According to r2SCAN+rVV10, K3SbSeS3 (space group R3c) has a max. k_t² of 29.1 %, a largest e33 over all crystal orientations of 0.75 C/m2, a largest transverse piezoelectric stress coefficient e31,f of a film clamped in plane of 1.05 C/m2, a highest longitudinal piezoelectric g constant of 796.3 mV m/N, a (e31,f²/ε)_max of 9.3 GPa and a max. thickness-shear k² of 53.2 %.
At the r²SCAN level, SiO2 (space group R32) shows a max. k_t² of 0.0 %, a maximum longitudinal piezoelectric strain coefficient of 0.9 pC/N, a largest e33 over all crystal orientations of 0.03 C/m2, a largest transverse piezoelectric stress coefficient e31,f of a film clamped in plane of 0.05 C/m2, a highest longitudinal piezoelectric g constant of 29.2 mV m/N and a (e31,f²/ε)_max of 0.1 GPa.
According to r²SCAN, Ba2Zn5O7 (space group Cmc2_1) has a max. k_t² of 0.4 %, a maximum longitudinal piezoelectric strain coefficient of 2.8 pC/N, a largest e33 over all crystal orientations of 0.27 C/m2, a largest transverse piezoelectric stress coefficient e31,f of a film clamped in plane of 0.45 C/m2, a highest longitudinal piezoelectric g constant of 25.7 mV m/N and a (e31,f²/ε)_max of 1.4 GPa.
At the r²SCAN level, Hf2ZrGeO8 (space group I-42m) shows a max. k_t² of 10.0 %, a largest e33 over all crystal orientations of 2.50 C/m2, a largest transverse piezoelectric stress coefficient e31,f of a film clamped in plane of 8.56 C/m2, a highest longitudinal piezoelectric g constant of 182.8 mV m/N, a (e31,f²/ε)_max of 135.9 GPa and a piezoelectric d coefficient for hydrostatic loading of 0.0 pC/N.
According to a symmetry test for piezoelectricity, lithium fluoride (space group P6_3/mmc) has a max. k_t² of 0.0 %, a maximum longitudinal piezoelectric strain coefficient of 0.0 pC/N, an abs(d33) of 0.0 pC/N, a largest e33 over all crystal orientations of 0.00 C/m2, a largest transverse piezoelectric stress coefficient e31,f of a film clamped in plane of 0.00 C/m2 and a highest longitudinal piezoelectric g constant of 0.0 mV m/N.
At the r²SCAN level, Zn(OH)2·H2O (space group P1) shows a max. k_t² of 12.8 %, a maximum longitudinal piezoelectric strain coefficient of 15.7 pC/N, a largest e33 over all crystal orientations of 0.53 C/m2, a largest transverse piezoelectric stress coefficient e31,f of a film clamped in plane of 0.31 C/m2, a highest longitudinal piezoelectric g constant of 303.4 mV m/N and a (e31,f²/ε)_max of 1.8 GPa.
At the r²SCAN level, Si3C4 (space group Pna2_1) shows a max. k_t² of 0.2 %, a maximum longitudinal piezoelectric strain coefficient of 3.3 pC/N, a largest e33 over all crystal orientations of 0.14 C/m2, a largest transverse piezoelectric stress coefficient e31,f of a film clamped in plane of 0.27 C/m2, a highest longitudinal piezoelectric g constant of 38.4 mV m/N and a (e31,f²/ε)_max of 0.9 GPa.
At the r²SCAN level, GaAlO3 (space group Cc) shows a max. k_t² of 4.9 %, a maximum longitudinal piezoelectric strain coefficient of 9.4 pC/N, a largest e33 over all crystal orientations of 0.55 C/m2, a largest transverse piezoelectric stress coefficient e31,f of a film clamped in plane of 0.67 C/m2, a highest longitudinal piezoelectric g constant of 165.6 mV m/N and a (e31,f²/ε)_max of 7.5 GPa.
According to a symmetry test for piezoelectricity, ordered CsTa0.4Nb0.6O2F2 (space group I4/m) has a max. k_t² of 0.0 %, a maximum longitudinal piezoelectric strain coefficient of 0.0 pC/N, an abs(d33) of 0.0 pC/N, a largest e33 over all crystal orientations of 0.00 C/m2, a largest transverse piezoelectric stress coefficient e31,f of a film clamped in plane of 0.00 C/m2 and a highest longitudinal piezoelectric g constant of 0.0 mV m/N.
According to r2SCAN+rVV10, ordered NaSn0.5Ge0.5I1.5Br1.5 (space group R3) has a max. k_t² of 44.4 %, a maximum longitudinal piezoelectric strain coefficient of 65.4 pC/N, a largest e33 over all crystal orientations of 1.07 C/m2, a largest transverse piezoelectric stress coefficient e31,f of a film clamped in plane of 0.33 C/m2, a highest longitudinal piezoelectric g constant of 362.7 mV m/N and a (e31,f²/ε)_max of 0.7 GPa.
At the r2SCAN+rVV10 level, K2NaSbSeS3 (space group Cm) shows a max. k_t² of 17.5 %, a maximum longitudinal piezoelectric strain coefficient of 49.0 pC/N, a largest e33 over all crystal orientations of 0.62 C/m2, a largest transverse piezoelectric stress coefficient e31,f of a film clamped in plane of 0.71 C/m2, a highest longitudinal piezoelectric g constant of 467.5 mV m/N and a (e31,f²/ε)_max of 6.4 GPa.
According to r2SCAN+rVV10, K2NaSbSe2S2 (space group Fmm2) has a max. k_t² of 17.4 %, a largest e33 over all crystal orientations of 0.63 C/m2, a largest transverse piezoelectric stress coefficient e31,f of a film clamped in plane of 1.17 C/m2, a highest longitudinal piezoelectric g constant of 578.5 mV m/N, a piezoelectric d coefficient for hydrostatic loading of 4.5 pC/N and a minimum principal piezoelectric strain coefficient for a field along the polar axis of -25.0 pC/N.
At the r²SCAN level, ordered Sc0.125Al0.875N (space group P3m1) shows a max. k_t² of 9.6 %, a maximum longitudinal piezoelectric strain coefficient of 7.6 pC/N, a largest e33 over all crystal orientations of 1.75 C/m2, a largest transverse piezoelectric stress coefficient e31,f of a film clamped in plane of 1.26 C/m2, a highest longitudinal piezoelectric g constant of 72.1 mV m/N and a (e31,f²/ε)_max of 16.2 GPa.
At the r²SCAN level, LiGaAl2O5 (space group Ima2) shows a max. k_t² of 8.5 %, a maximum longitudinal piezoelectric strain coefficient of 8.0 pC/N, a largest e33 over all crystal orientations of 1.19 C/m2, a largest transverse piezoelectric stress coefficient e31,f of a film clamped in plane of 0.80 C/m2, a highest longitudinal piezoelectric g constant of 89.4 mV m/N and a piezoelectric d coefficient for hydrostatic loading of 6.2 pC/N.
According to r²SCAN, LiZnAlS3 (space group Cc) has a max. k_t² of 1.0 %, a maximum longitudinal piezoelectric strain coefficient of 3.7 pC/N, a largest e33 over all crystal orientations of 0.28 C/m2, a largest transverse piezoelectric stress coefficient e31,f of a film clamped in plane of 0.25 C/m2, a highest longitudinal piezoelectric g constant of 53.4 mV m/N and a (e31,f²/ε)_max of 1.0 GPa.
At the r2SCAN+U, with HSE06's ε∞ level, gadolinium ferrite (space group R3c) shows a max. k_t² of 29.6 %, a highest longitudinal piezoelectric g constant of 80.4 mV m/N, a (e31,f²/ε)_max of 5.3 GPa and a max. thickness-shear k² of 12.8 %.